DFT results

Calculations on LaNiCuSn2 (#129) with DFT-r2SCAN yield a resistivity times mean free path along worst axis of 22.6 ×10⁻¹⁶ Ω m². Calculations on Ta6CrFe5 (Cmmm) with DFT-r2SCAN yield an electrons per atom (filled shells, Ta 5d) of 4.0, a band centre from the Fermi level (filled shells, Ta 5d) of -2.75 eV, an electrons per atom (filled shells, Cr 3d) of 5.3, a band centre from the Fermi level (filled shells, Cr 3d) of -1.62 eV, an electrons per atom (filled shells, Fe 3d) of 6.9 and a band centre from the Fermi level (filled shells, Fe 3d) of -2.14 eV.